compound  symmetry  case  method  electron affinity χ [eV]
Sr2Zn3As2O2(100)  I4/mmm  6.1 Å film  r²SCAN  3.32